Computed values

Calculations on the barium gadolinium oxide Ba2Gd2O5 (space group P4mm) with HSE06, on the structure from r²SCAN, of the electrons alone, at long wavelengths yield a birefringence at the HSE06 level of 0.025 and a refractive index from the HSE06 hybrid functional of 1.926.